Formula; Space group; Functional; Net magnetic moment [μB per atom]
CoCeLi2O4; No. 121; r2SCAN+U; 0.00
Np2AgK3O9; No. 164; r2SCAN; 0.00
FeSrBa2O6; No. 225; r2SCAN+U; 0.40
CsRb2CrO4; I-42m; r2SCAN+U; 0.12